First-principles data

formula & symmetry & case & functional & remark & result & experimental value \\
\hline
monoclinic SrPbS2O6 & Pm & - & PBE & - & crystal density 5.005 g/cm^3; avg. NN distance rNN 1.769 Å; a-axis length 4.513 Å; b-axis lattice constant 5.374 Å; lattice parameter c 6.507 Å; lattice parameter β (conventional cell) 107.0 degrees & - \\
monoclinic ordered MoS0.75Te1.25 & Pm & - & GLLB-SC & - & average electron effective mass 0.61 m_e & - \\
2H-SnS2 & P-3m1 & Bi substituting for S, 1 in 18 & PBE+D3(BJ) & - & a-axis length 3.688 Å; lattice parameter c 5.856 Å; mean dopant–neighbour distance over the 3 closest atoms 3.000 Å; change in average atomic volume 2.495 % & - \\
rhombohedral WS2 & - & nanosheet, 4 layers & r2SCAN+rVV10 & - & hole effective mass (harmonic mean over directions) 0.618 m_e & - \\
GaInO3 & R3 & - & PBE0 & - & calculated maximum gap around the Fermi energy 4.040 eV; calculated electronic gap between occupied and empty levels 4.040 eV & GaInO3 (β-Ga2O3 type, C2/m): band gap = 3.3 eV (approximate) \\
trigonal CdSiMoO6 & P312 & Mo_i×, 27-atom cell, from the pure elements & r2SCAN & doubtful: it includes the strain energy of another functional's geometry & E_f 1.5 eV & - \\
trigonal MgCdZnO3 (11-20) & P3m1 & 6.3 Å film & r2SCAN & - & VBM depth below vacuum 5.3 eV & - \\
SnSi & F-43m & - & SevenNet-0 (machine-learned potential) & - & highest zone-center phonon frequency of the computed cell 348.1 cm-1; ΔE_mix vs. Fd-3m Si and Fd-3m Sn 165.3 meV per atom & - \\